PBE predicts that an Y-for-Zr substitution (Y_Zr) in tetragonal NbO4Zr (space group P-4m2) (substituted fraction x = 1/4) has a lattice constant a of 3.599 Å, a lattice constant c of 5.242 Å, a mean distance from the doped site to its 4 nearest neighbours of 2.244 Å and a change in volume per atom of 1.642 %.